Calculated properties

Within PET-OMat-S (machine-learned potential), Fe2Te3 [P-31c] is found to have a formation energy from the elements of -0.06 eV per atom.